Simulation summary

HSE06 on r2SCAN geometries predicts that a Ga atom (neighbours O at 1.83, 1.83, 1.85 and 1.89 Å; nearest metal Zn at 2.84 Å; 3.99 Å from the defect) at an O vacancy (charge +1; the missing O was bonded to 4 Zn; nearest metals Zn at 1.8 Å, Zn at 2.4 Å, Zn at 2.5 Å, Zn at 2.5 Å and Ga at 3.2 Å) in a-GaZnO (Ga:Zn = 1:2) (remark: a learned potential made the glass; this form is never the stable one in HSE06) has a Ns↑ − Ns↓ in the atom's PAW sphere of 0.002 electrons, an on-site p spin magnetisation within the PAW radius of 0.001 electrons and a net spin of d character in the atom's projector augmented-wave sphere of 0.000 electrons.

HSE06 on r2SCAN geometries predicts that an In atom (neighbours O at 2.05, 2.09, 2.13, 2.17 and 2.21 Å; nearest metal Zn at 3.03 Å; 4.07 Å from the defect) at an O vacancy (charge +1; the missing O was bonded to 3 In and 1 Zn; nearest metals Zn at 1.9 Å, In at 2.1 Å, In at 2.4 Å, In at 2.7 Å and Zn at 3.6 Å) in non-crystalline In–Ga–Zn oxide with [In]:[Ga]:[Zn] = 1:1:2 (remark: a learned potential made the glass; it may ionize in a larger cell; this form is never the stable one in HSE06) has a Ns↑ − Ns↓ in the atom's PAW sphere of 0.009 electrons, an on-site p spin magnetisation within the PAW radius of 0.003 electrons and a net spin of d character in the atom's projector augmented-wave sphere of 0.001 electrons.

r2SCAN predicts that an O atom (neighbours Ga at 1.84 Å (which has 3 O), Ga at 1.94 Å (5 O), Ga at 1.99 Å (6 O); 2.9 Å from the defect) at an O vacancy (charge +1; the missing O was bonded to 3 Ga; nearest metals Ga at 1.6 Å, Ga at 1.9 Å, Ga at 2.3 Å, Ga at 3.0 Å and Ga at 3.7 Å) in Ga2O3 (amorphous) (remark: a learned potential made the glass; this form is never the stable one in HSE06) has a Ns↑ − Ns↓ in the atom's PAW sphere of 0.005 electrons and an on-site p spin magnetisation within the PAW radius of 0.051 electrons.

HSE06 on r2SCAN geometries predicts that an In atom (neighbours O at 2.08, 2.12, 2.23 and 2.41 Å; nearest metal Zn at 2.94 Å; 1.69 Å from the defect) with the most spin in its sphere at an O vacancy (charge +1; the missing O was bonded to 1 In and 3 Zn; nearest metals In at 1.7 Å, Zn at 2.2 Å, Zn at 2.4 Å, Zn at 2.9 Å and Zn at 3.3 Å) in a-InZnO (In:Zn = 1:1) (remark: a learned potential made the glass; it may ionize in a larger cell; this form is never the stable one in HSE06) has a Ns↑ − Ns↓ in the atom's PAW sphere of 0.138 electrons, an on-site p spin magnetisation within the PAW radius of 0.074 electrons and a net spin of d character in the atom's projector augmented-wave sphere of 0.004 electrons.

r2SCAN gives an O atom (neighbours Ga at 1.82 Å (which has 4 O), Ga at 1.88 Å (4 O), In at 2.15 Å (4 O); 2.87 Å from the defect) at an O vacancy (charge +1; the missing O was bonded to 1 In and 3 Ga; nearest metals In at 2.0 Å, Ga at 2.1 Å, Ga at 2.2 Å, Ga at 2.4 Å and Ga at 3.1 Å) in a-InGaO (In:Ga = 1:2) (remark: a learned potential made the glass; this form is never the stable one in HSE06) a Ns↑ − Ns↓ in the atom's PAW sphere of 0.012 electrons and an on-site p spin magnetisation within the PAW radius of 0.058 electrons.

r2SCAN gives a Ga atom (neighbours O at 1.89, 1.89 and 1.91 Å; H at 1.84 Å; nearest metal Ga at 2.63 Å; 1.7 Å from the defect) at an O vacancy holding one H (charge 0; as H on metal; the missing O was bonded to 3 Ga; nearest metals Ga at 1.7 Å, Ga at 1.9 Å, Ga at 2.1 Å, Ga at 3.4 Å and Ga at 3.5 Å) in a-GaZnO (Ga:Zn = 5:1) (remark: a learned potential made the glass; it may ionize in a larger cell; this form is never the stable one in HSE06) a Ns↑ − Ns↓ in the atom's PAW sphere of 0.042 electrons, an on-site p spin magnetisation within the PAW radius of 0.040 electrons and a net spin of d character in the atom's projector augmented-wave sphere of 0.010 electrons.

r2SCAN gives an O atom (neighbours Zn at 1.96 Å (which has 4 O), Zn at 2.05 Å (4 O), In at 2.19 Å (6 O), In at 2.51 Å (5 O); 3.38 Å from the defect) at an O vacancy (charge +1; the missing O was bonded to 3 In; nearest metals In at 1.9 Å, In at 2.0 Å, In at 2.6 Å, Ga at 2.9 Å and In at 3.1 Å) in InGaZnO4 in a low-density amorphous state at 5.53 g/cm³ (remark: a learned potential made the glass; this form is never the stable one in HSE06) a Ns↑ − Ns↓ in the atom's PAW sphere of 0.007 electrons and an on-site p spin magnetisation within the PAW radius of 0.074 electrons.

HSE06 on r2SCAN geometries gives a Ga atom (neighbours O at 1.84, 1.86 and 1.95 Å; nearest metal Zn at 2.83 Å; 1.81 Å from the defect) with the most spin in its sphere at an O vacancy (charge +1; the missing O was bonded to 1 Ga and 2 Zn; nearest metals Ga at 1.8 Å, Zn at 2.0 Å, Zn at 2.8 Å, Zn at 3.0 Å and Zn at 3.3 Å) in non-crystalline In–Ga–Zn oxide with [In]:[Ga]:[Zn] = 2:1:1 (remark: a learned potential made the glass; this form is never the stable one in HSE06) a Ns↑ − Ns↓ in the atom's PAW sphere of 0.121 electrons, an on-site p spin magnetisation within the PAW radius of 0.125 electrons and a net spin of d character in the atom's projector augmented-wave sphere of 0.007 electrons.